Task: estimate the ωB97M-V/C-PCM//B3LYP-D4 result for the Si–Br cleavage reaction of SiH₃-Br with HF₂⁻ in water (3 further explicit waters, etchant at 1 mol/L, an alternative to the lowest path found, associative path) (remark: this method missed its lab check; rough, as a constrained structure stands in for a saddle).
Answer: Gibbs energy of activation at 25 °C taken as the largest increase from the reactants or any preceding minimum 47.5 kJ mol⁻¹

Task: estimate the ωB97M-V/SMD//B3LYP-D4 result for the cleavage of the Si–O bond by aqueous H₂F₃⁻ in the Si(OSiH₃)F₂-OSiH₃ cluster model of SiO₂ (3 further explicit waters, etchant at 1 mol/L, associative path) (remark: this method missed its lab check).
Answer: Gibbs energy of activation at 25 °C taken as the largest increase from the reactants or any preceding minimum 32.3 kJ mol⁻¹, log10 of the pseudo-first-order Eyring rate constant per bond in s⁻¹ at 25 °C and 1 mol/L etchant 7.1 and log_10 of the per-bond second-order Eyring rate constant (M⁻¹ s⁻¹) at 25 °C in the dilute limit 7.1

Task: estimate the ωB97M-V/C-PCM//B3LYP-D4 result for the aqueous cleavage of the Si-O bond of Si(OSiH3)(OH)2-OSiH3 (a cluster model of SiO2) by water (helped by NH4⁺) (3 further explicit waters, etchant at 1 mol/L, an alternative to the lowest path found, associative path) (remark: this method missed its lab check).
Answer: Gibbs energy of activation at 25 °C taken as the largest increase from the reactants or any preceding minimum 107.6 kJ mol⁻¹

Q: What does r²SCAN-D4/SMD//B3LYP-D4 give for the aqueous-phase oxidation of GeH(GeH₃)(SiH₃)-SiH₃ (a model cluster for SiGe) with H₂O₂ at the Ge-Si bond (3 further explicit waters, etchant at 1 mol/L, an alternative to the lowest path found, one-step oxidation) (remark: this method missed its lab check; ωB97M-V's barriers for Ge and SiGe are far above those from measured etch rates)?
A: The Gibbs energy of activation at 25 °C taken as the largest increase from the reactants or any preceding minimum is 84.1 kJ mol⁻¹.

Q: What does LC-ωPBE-D3(BJ)/SMD//B3LYP-D4 give for the wet-etch step in which aqueous HF₂⁻ cleaves the Si-Si bond of the Si(OSiH₃)(SiH₃)₂-SiH₃ cluster representing the silicon underlying the native oxide (3 further explicit waters, etchant at 1 mol/L, direct path with no adduct) (remark: this method missed its lab check; B3LYP-D4 and ωB97M-V disagree, so the saddle may be misplaced; a lower path may exist)?
A: The Gibbs energy of activation at 25 °C taken as the largest increase from the reactants or any preceding minimum is 120.6 kJ mol⁻¹ and the log10 of the pseudo-first-order Eyring rate constant per bond in s⁻¹ at 25 °C and 1 mol/L etchant is -8.3.

Task: estimate the ωB97M-V/SMD//B3LYP-D4 result for the aqueous cleavage of the Si-O bond of Si(OH)2-O in the ring Si(OH)2O(SiH2O)2 (a cluster model of strained SiO2) by HF with H3O⁺ (3 further explicit waters, etchant at 1 mol/L, its parts already together, associative path) (remark: this method missed its lab check).
Answer: Gibbs energy of activation at 25 °C taken as the largest increase from the reactants or any preceding minimum 61.9 kJ mol⁻¹ and log10 of the Eyring rate constant per bond (s⁻¹) at 25 °C and 1 M preassociated etchant 1.9

Q: What does ωB97M-V/C-PCM//B3LYP-D4 give for the aqueous cleavage of the Sb-O bond of Sb(OH)2-OSb(OH)2 (a cluster model of the native oxide of a III-V compound of Sb) by F⁻ (3 further explicit waters, etchant at 1 mol/L, an alternative to the lowest path found, associative path) (remark: this method missed its lab check; rough, as a constrained structure stands in for a saddle)?
A: The Gibbs energy of activation at 25 °C taken as the largest increase from the reactants or any preceding minimum is 49.7 kJ mol⁻¹.

Q: What does LC-ωPBE-D3(BJ)/SMD//B3LYP-D4 give for the cleavage of the Hf–O bond by aqueous HF₂⁻ in the Hf(OH)₃-OHf(OH)₃ cluster model of HfO₂ (2 further explicit waters, etchant at 1 mol/L, a path on which the metal first binds the new group) (remark: this method missed its lab check; the metal has fewer neighbors than in many solids, so may react far more easily than its film; the metal may hold too few waters; ωB97M-V's barriers on metals are below measured ones; forms with a further bridge, which can be much lower, were left out)?
A: The Gibbs energy of activation at 25 °C taken as the largest increase from the reactants or any preceding minimum is 64.4 kJ mol⁻¹ and the log10 of the pseudo-first-order Eyring rate constant per bond in s⁻¹ at 25 °C and 1 mol/L etchant is 1.5.